Simulation summary

Calculations on N on O's site next to N on O's site in HfZrO4 in Pc (polar orthorhombic phase, Hf and Zr in alternate (001) planes, charge -1, spin 1/2, on the O site with 2 Hf and 1 Zr at a mean 2.11 Å and the O site with 2 Hf and 2 Zr at a mean 2.19 Å, about C1 symmetry, nucleus: Zr with 5 O at 2.06 to 2.29 Å and 2 N at 2.09 to 2.21 Å, 2.21 Å from the atom with the most spin) with hybrid DFT (HSE06) (remark: this charge is never the stable one) yield a spin-up minus spin-down electron count in the atom's Voronoi cell of -0.015 electrons, a local s-channel spin population (PAW-sphere projection) of -0.003 electrons, an atomic d spin population ρ_d (PAW sphere) of -0.012 electrons and a f-electron spin density integrated over the atomic PAW sphere of 0.001 electrons.
With r²SCAN on r²SCAN+rVV10 geometries, we obtain for a C atom (bonded to O and 3 C; one of 4 alike) of intact adsorbed Hf(OtBu)4 on hydroxylated monoclinic HfO2 (-111) facet with 2.3 terminal OH and 2.3 μ-OH groups per nm² (coverage 0.57 per nm²) a ground-state Bader charge of C of 0.49 e, a C Bader charge (core-hole state, incl. hole charge) of -0.55 e, an adsorbate's uptake of Bader electrons in response to core ionisation (overstates the charge transfer) of 0.15 and a spread of the C 1s initial-state shifts across like atoms (highest minus lowest) of 0.37 eV.
Calculations on Fe_Ga–Ge_Ga in wurtzite gallium nitride (charge +1, spin 5/2, about Cs symmetry, nucleus: Ga with 4 N at 1.94 to 1.95 Å, 3.18 Å from the atom with the most spin, mean of 2 alike) with hybrid DFT (HSE06) (remark: the sign means little, as η is near 1) yield a ⁶⁹Ga quadrupolar coupling constant C_Q of 3.57 MHz and a η of 0.97.
With hybrid DFT (HSE06), we obtain for B on Mg's site next to a vacancy of O in MgO in Fm-3m (charge +2, spin 1/2, about Cs symmetry, nucleus: Mg with 5 O at 2.03 to 2.10 Å, with the most spin) a magnesium-25 quadrupole coupling constant eQV_zz/h of 4.45 MHz, a η of 0.02, a spin-up minus spin-down electron count in the atom's Voronoi cell of 0.159 electrons, a local s-channel spin population (PAW-sphere projection) of 0.008 electrons, a p contribution to the site's PAW-sphere spin magnetisation of 0.010 electrons and an atomic d spin population ρ_d (PAW sphere) of 0.004 electrons.
With r²SCAN+rVV10, we obtain for the ligand transfer F* + GaCl3 → Cl* + GaFCl2, which hands Cl to a top Al atom (originally bonded to 4 F and 2 O) on amorphous form of AlOF (1.39 nm² cell) (remark: not checked against measurements; one site of one small amorphous model; the starting site has a lower form) an adsorption energy of the reactant in the initial state, negative when bound of -1.50 eV and an energy of the separated products relative to the separated reactants of 0.68 eV.
With HSE06 on r²SCAN geometries, we obtain for an O atom (bonded to 1 Ga and 2 Zn; to 1 Ga and 3 Zn without the defect; 2.84 Å from the defect) at an O vacancy (charge 0; the missing O was bonded to 1 Ga and 3 Zn; nearest metals Zn at 1.6 Å, Ga at 1.6 Å, Zn at 2.4 Å, Zn at 2.4 Å and Ga at 3.2 Å) in a-Ga-Zn-O (cation ratio Ga:Zn = 1:5) (remark: such values missed their lab check; a learned potential made the glass) an oxygen-17 quadrupolar coupling C_Q of 5.77 MHz.
Calculations on the reaction HBr(g) → Br(surface) + 1/2 H2(g) on rearranged form of bare C54-TiSi2(001), after adsorbing 0.6 Br per nm² (1.57 nm² cell) with rev-vdW-DF2//r²SCAN+rVV10 (remark: not checked against measurements; a rebuilt layer, which a real surface needn't reach) yield a mean energy of reaction for building up this coverage from zero of -1.82 eV.
With r²SCAN ΔSCF on r²SCAN+rVV10 geometries, we obtain for a surface O atom (bonded to Si, and to Sn of the adsorbate; level with the adsorbate-free surface's top heavy atom) beside the adsorbed product of the step O-H* + Sn(NMe2)4 → O-Sn(NMe2)3* + HNMe2 on Si(100)-(2×1):H,OH with one of each on every dimer and all OH along the same edge of the row (coverage 0.85 per nm²) (remark: its lab check passed, but had no case like this; the surface is metastable, as it has a lower form; the product may have lower forms) an O 1s BE (vs. E_vac of the adsorbate-free surface, one-point calibration to experiment) of 535.29 eV.
With HSE06-D3(BJ)//r²SCAN+rVV10, we obtain for the ligand transfer F* + TiCl4 → Cl* + TiFCl3, which hands Cl to a top Al atom (originally bonded to 3 O and 3 F; already with 1 Cl in place of as many F) on surface-fluorinated α-Al2O3(0001), 15.3 F nm⁻² (1.37 nm² cell) (remark: r2SCAN+rVV10 missed its lab check on barriers; a higher saddle may lie on the way; a surface atom is also pulled from its site) an activation energy from the adsorbed state of 2.25 eV, an energy of the transition state relative to the isolated reactants of 1.71 eV and an energy barrier of the back reaction from the adsorbed products of 0.21 eV.
Calculations on the reaction SiH4(g) → SiH3* + H* (dissociative adsorption) at the two atoms of one dimer (bare Ge and bare Ge) on clean Si(001)-2×1, with its top two layers of Ge (2.36 nm² cell) with transition-state theory on r²SCAN+rVV10 (remark: this method missed its lab check on barriers) yield a log10 of the rate coefficient in s⁻¹ for crossing the barrier out of the adsorbed state at 1000 °C of 9.3.
Calculations on the reaction SiCl2(g) + CH3* → CH2(SiHCl2)* (insertion in a surface bond) at a surface Si atom on otherwise H-covered 3C-SiC(001)-2×1 (a neighbouring Si bears H, 1.52 nm² cell) with transition-state theory on ωB97M-V//r²SCAN+rVV10 (remark: not checked against measurements) yield a decadic logarithm of the rate per available site in 1/s, from the gas phase over the barrier, at 1 Torr and 1100 °C of -4.9, a decadic logarithm of the rate per available site in 1/s, from the gas phase over the barrier, at 1 Torr and 1350 °C of -3.7, a decadic logarithm of the rate per available site in 1/s, from the gas phase over the barrier, at 1 Torr and 1600 °C of -2.9 and a log10 of the rate coefficient in s⁻¹ for crossing the barrier out of the adsorbed state at 1100 °C of 4.7.
With r²SCAN+rVV10, we obtain for octafluorocyclobutane adsorbed on fluorinated bixbyite In2O3(111), with 3.4 bridging F per nm² (coverage 0.56 per nm², intact) a minimum F-In distance between adsorbate F and surface In of 2.63 Å and a largest C-F bond length change, adsorbed minus free molecule of 0.019 Å.
With optB88-vdW//rev-vdW-DF2, we obtain for the reaction SiH2Cl2* → SiHCl2* + H* on Co/Si-terminated CoSi(100) precovered with 1.3 iPr-amd per nm² (1.56 nm² cell, iPr-amd: N,N'-diisopropylacetamidinate) (remark: the same calculation in rev-vdW-DF2 missed its lab check on clean surfaces' barriers) an E_a of the reverse step, with the products adsorbed apart as the reference of 0.35 eV and an apparent activation energy relative to the gas-phase reactant of -1.50 eV.
Calculations on the gas-phase protolysis Ga(CH3)2F + HF → Ga(CH3)F2 + CH4 with transition-state theory with Eckart tunneling on r²SCAN-D4//ωB97X-D3(BJ) (remark: the same calculation in ωB97M-V missed its lab check on rates) yield a base-10 logarithm of the limiting high-pressure rate constant k_∞ in cm³ molecule⁻¹ s⁻¹ at 100 °C of -14.5, a base-10 logarithm of the limiting high-pressure rate constant k_∞ in cm³ molecule⁻¹ s⁻¹ at 200 °C of -14.2, a base-10 logarithm of the limiting high-pressure rate constant k_∞ in cm³ molecule⁻¹ s⁻¹ at 300 °C of -14.0 and a base-10 logarithm of the limiting high-pressure rate constant k_∞ in cm³ molecule⁻¹ s⁻¹ at 400 °C of -13.8.
Calculations on the band of the wag of CH2 bonded to C and three Ru (one mode per cell) at the reacting site before the step Et* → CH2=CH2* + H* (earlier: Et is adsorbed alone) on bare Ru(0001) (1.0 nm² cell) with r²SCAN+rVV10 (remark: such values missed their lab check in r2SCAN+rVV10) yield a harmonic frequency of 1373 cm^-1 and a harmonic vibrational frequency upon H-to-D isotopic substitution of 1039 cm^-1.
With r²SCAN+rVV10, we obtain for the short-circuited Mo(110)/Pca2_1-HfO2(001)/Mo(110) heterostructure (8 cation planes thick, bcc Mo strained to fit the film, abrupt single-domain model, polarization counted from cubic fluorite, with 1/2 O added and 1/2 H added for each outermost cation at its top interface, polarized toward the top interface, planes counted from the interface that the polarization points away from) (remark: not checked against measurements) an out-of-plane polar displacement of cations relative to anions in cation layer 2 of 0.27 Å, an out-of-plane polar displacement of cations relative to anions in cation layer 3 of 0.28 Å, an out-of-plane polar displacement of cations relative to anions in cation layer 4 of 0.28 Å, an out-of-plane polar displacement of cations relative to anions in cation layer 5 of 0.28 Å, an out-of-plane polar displacement of cations relative to anions in cation layer 6 of 0.28 Å and an out-of-plane polar displacement of cations relative to anions in cation layer 7 of 0.29 Å.
With HISS, we obtain for the N-decorated V_O near the interface between amorphous HfO2 and monolayer MoS2 (1.1 Å into the amorphous HfO2 from interface 1) (remark: one site in one model; a metastable level in HSE06; the same calculation in HSE06 missed its lab check) a CTL (+2/+1) referenced to the VBM of single-layer MoS2 of 0.51 eV.
Calculations on S_O–Zr_Si in alpha-quartz silica in P3_221, #154 (net spin 1 μB at charge +1 and 0 μB at charge 0) with DD-r²SCAN (remark: it has rearranged away from the named sites; one vibration describes it poorly; such barriers missed their lab check, and real ones can be far lower) yield a ΔE_b for hole capture, q = 0 (classical, from potential energy curves along the configuration coordinate) of 1.96 eV and a Marcus-theory energy barrier to hole capture, initial charge 0 of 0.84 eV.
Calculations on an O vacancy near the Al2O3/In-terminated InAs(001) interface (3.2 Å into the amorphous Al2O3 from interface 2, the lower cation-terminated (001) face of InAs against Al2O3, at a site bonded to 3 Al) with DFT (r2SCAN) (remark: one site in one model; shallow levels aren't counted; includes a wider rearrangement of the stack; a nearby site is lower; a lower state of another sort isn't counted; a lower structure may be missing) yield a stable charge state for E_F from E_V to E_C in InAs of 2 e.
Calculations on V substituting for W at a ⟨100⟩ edge dislocation in W (tungsten) in Im-3m, #229 (Burgers vector ⟨100⟩, line along ⟨011⟩, glide plane (011), one defect per 8.9 Å of line) with DFT (PBEsol) yield a distance between V and its closest neighboring atom in the bulk of 2.71 Å and a Löwdin atomic charge on V (bulk) of 0.33 e.
Calculations on gaseous Lu(OH)2 (name: dihydroxolutetium) with binary-encounter-Bethe (BEB) theory on G0W0 levels//ωB97X-D3(BJ) (remark: not checked against measurements) yield an electron-impact total ionization cross section (TICS) at 8 eV of 0.445 Å², an electron-impact total ionization cross section (TICS) at 10 eV of 0.897 Å², an electron-impact total ionization cross section (TICS) at 12 eV of 1.40 Å², an electron-impact total ionization cross section (TICS) at 15 eV of 2.53 Å², an electron-impact total ionization cross section (TICS) at 20 eV of 4.17 Å² and an electron-impact total ionization cross section (TICS) at 30 eV of 6.18 Å².
With DFT (r2SCAN), we obtain for I bound to the Al vacancy in RuAl (ruthenium aluminide) in Pm-3m, #221 (I next to 8 Ru and 6 Al) an I LVM energy (lowest of 3 modes, fixed host) of 24 meV, a second-lowest of the three local vibrational mode energies of I (host atoms fixed) of 24 meV and a highest of the three localised-mode energies of iodine (frozen host) of 24 meV.
Calculations on an O vacancy with added H near the interface of monoclinic HfO2(001) on amorphous SiO2 (2.5 Å into the monoclinic HfO2 from interface 1) with DFT (r2SCAN) (remark: one site in one model; a metastable level in HSE06; includes a wider rearrangement of the stack; the same calculation in HSE06 missed its lab check) yield an E(0/-1) − E_v, m-HfO2 of 3.71 eV.
Calculations on an extra O atom in amorphous Zr41Si11N48 (mean over cells, without zero-point energy) with RPBE on rescaled r²SCAN geometries (remark: not checked against measurements; a most stable site has a host atom moved to another place, and a lower one may have been missed; the glass itself settled at a site, which makes this unsure; leaves out a cell with no converged saddle; for H in metallic glasses such barriers are mostly above the measured ones; a learned potential made the glass) yield an activation energy for diffusion of 2.39 eV.